When a freestanding sheet of Zr$_{2}$Hf$_{3}$S$_{5}$Se$_{5}$ in Cm (1L) is calculated with r²SCAN+rVV10 (remark: doubtful: it includes the strain energy of another functional's geometry), the formation energy from the elements is -1.65 eV/atom.

When Ga$_{2}$SrSi$_{2}$ in P$\bar{3}$m1 is calculated with PET-OMat-S (machine-learned potential), the elastic tensor component C$_{44}$ is 6.67 GPa, the ν$_{VRH}$ is 0.370, the speed of sound (longitudinal, polycrystalline) is 4.058 km/s, the polycrystalline transverse sound velocity is 1.843 km/s and the Debye characteristic temperature from elastic data is 217.0 K.

We ran LDA on a neutral Ti-on-Al antisite (site 2 of 3) in Ti6CuAl5 in Cmmm (36-atom cell, from the pure elements) (remark: doubtful: it includes the strain energy of another functional's geometry) and found that its formation enthalpy is 1.10 eV.

When Zn$_{5}$Au$_{2}$Ir (100) in I4/mmm (10.0 Å slab) is calculated with SOGGA, the DOS within ~0.2 eV of E$_{F}$ is 0.270 states/eV per atom.

When a neutral missing F atom in GaBaSbF in P4/nmm (supercell of 32 atoms) is calculated with rev-vdW-DF2, the DOS within ~0.4 eV of E$_{F}$ is 0.247 states/eV per atom.

When ordered Zr$_{0.5}$Ti$_{0.5}$O$_{2}$ (100) in P$\bar{4}$2$_{1}$m (4.7 Å slab) is calculated with EV93, the EA is 3.44 eV.

We ran MEAM (force field) on AlCo$_{2}$ (100) in Cmmm (6.0 Å slab) and found that its surface energy per unit area is 2.15 J m-2.

When P substituting for C (site 1 of 3) in Si4C3Ge in Pmn21 (1 in 12) is calculated with r²SCAN, the DOS within ~0.4 eV of E$_{F}$ is 0.131 states/eV per atom.

When a neutral missing Co atom (6-fold site) in Co$_{2}$Fe in R3m (24-atom cell, Fe-rich growth conditions) is calculated with PET-OMat-S (machine-learned potential), the formation enthalpy is 0.72 eV.

We ran MVS on Sn$_{3}$Pd$_{2}$Y$_{3}$ in P31m and found that its DOS within ~0.4 eV of E$_{F}$ is 0.476 states/eV per atom.

We ran PBEsol on the (100) facet of CaP$_{3}$ (calcium triphosphide) in C2/m (7.9 Å slab) and found that its surface energy per unit area is 1.14 J m-2.

When Hg$_{2}$Al$_{10}$NbTaTi$_{2}$ in Pmm2 (well-separated dopants) is calculated with HSE06 (remark: doubtful: it includes the strain energy of another functional's geometry), the pair interaction energy (negative = attractive) is -0.816 eV.

When SnRu$_{5}$Hf$_{4}$ (110) in P4/mmm (9.1 Å slab) is calculated with r²SCAN (remark: doubtful), the DOS within ~0.2 eV of E$_{F}$ is 0.556 states/eV per atom.

When Ir4Zn5 in I4/mmm is calculated with PET-OMat-S (machine-learned potential), the lowest ω$_{opt}$(Γ) (< 0 if imaginary) is 104.2 cm⁻¹.

When a slab model of the (111) surface of Ga$_{6}$FeY$_{2}$ (slab thickness of about 15 Å, indexed in the ordered cell, Ga atoms nearest the surface replaced with Zn) is calculated with SOGGA, the magnetic moment is 0.21 μ_B/atom.

We ran SevenNet-l3i5 (machine-learned potential) on a neutral missing Nb atom (next to 3 Nb, 1 Se and 5 Te) in GaNb$_{4}$Te$_{6}$Se$_{2}$ in Imm2 (26 atoms per supercell, pure elements as reference) and found that its formation enthalpy is 1.88 eV.

We ran PBEsol on CuIr in C2/m and found that its bulk modulus B$_{0}$ is 256 GPa.

We ran LDA on a neutral missing Sb atom in Ti$_{5}$Ge$_{2}$Sb in I4/mcm (32 atoms per supercell, pure elements as reference) (remark: doubtful: it includes the strain energy of another functional's geometry) and found that its formation enthalpy is 5.49 eV.

We ran r²SCAN on a substitutional B impurity at the C site (6-fold site) in CrUC$_{2}$ in Pnma (site fraction 1/16) and found that its substitution energy is 0.89 eV.

We ran r²SCAN on a substitutional In impurity at the Pb site in PbNaCsF$_{6}$ in P312 (In doping level: 16.7%) and found that its net spin magnetization integrated over the cell is 1 Bohr magnetons and its largest local magnetic moment (spin contribution) is 0.155 Bohr magnetons.

When a substitutional P impurity at the O site (next to 6 Sr) in ordered Ba$_{0.25}$Sr$_{0.75}$O in Pm$\bar{3}$m (site fraction 1/16) is calculated with r²SCAN, the length of lattice vector a is 5.344 Å, the ⟨d$_{NN}$⟩ (dopant site, 6-fold coordination) is 2.875 Å and the relative change in volume per atom is 4.182 %.

We ran r²SCAN on B2 CdLu and found that its length of lattice vector a is 3.644 Å, its crystal density is 9.862 g/cm³, its mean nearest-neighbour (NN) spacing is 3.156 Å and its smallest interatomic separation is 3.156 Å. Measurements on it find a = 3.64 Å (CsCl type, 298 K).

We ran PET-OMAD-S (machine-learned potential) on SrMgPt2Si2 in P-3m1 and found that its volume per atom is 18.8 Å^3/atom.

We ran SCAN+rVV10 on a substitutional Hg impurity at the Ga site (site 2 of 2) in Ga$_{2}$In$_{3}$As$_{4}$Sb in R3m (site fraction 1/8) (remark: doubtful: the moment doesn't fit the electron count, so bands are partly filled on this k-mesh) and found that its net spin magnetization integrated over the cell is 0.632 Bohr magnetons and its largest local magnetic moment (spin contribution) is 0.060 Bohr magnetons.

We ran r²SCAN on Hf$_{4}$C$_{2}$AsTe (11$\bar{2}$0) in P$\bar{6}$m2 (5.1 Å slab) and found that its surface energy per unit area is 1.97 J m-2.

When NbCr2Se5S in Cm is calculated with r²SCAN+rVV10, the average distance from Se to its 3 nearest neighbors is 2.533 Å and the average distance from S to its 3 nearest neighbors is 2.400 Å.

We ran HISS on GaLa$_{3}$ in P6$_{3}$/mmc and found that its DOS within ~0.4 eV of E$_{F}$ is 0.818 states/eV per atom.

When Ga$_{2}$AlZr$_{6}$N$_{3}$ in C2/m is calculated with HSEsol, the DOS within ~0.4 eV of E$_{F}$ is 0.297 states/eV per atom and the enthalpy of mixing ΔH$_{mix}$ from the R$\bar{3}$m end members Zr$_{2}$GaN and Zr$_{2}$AlN is 3.377 meV per atom.

We ran HSE03 on the (001) surface of NbV2Ga2 in C2/m (4.8 Å film) and found that its calculated VBM–CBM gap is 0.00 eV.

When a neutral Al-on-Au antisite (12-fold site) in Al$_{2}$Au$_{3}$ in R$\bar{3}$m (supercell of 35 atoms) is calculated with PBEsol, the DOS within ~0.4 eV of E$_{F}$ is 0.336 states/eV per atom.

We ran MACE-MPA-0+D3(BJ) (machine-learned potential) on InGa3TeSe3 in Cm (remark: without LO-TO splitting) and found that its highest-frequency Γ mode without LO–TO splitting is 272 cm⁻¹.

When ordered Mg$_{0.5}$Zn$_{0.5}$Se in Pna2$_{1}$ is calculated with r²SCAN+rVV10, the CBM effective mass is 0.18 m0.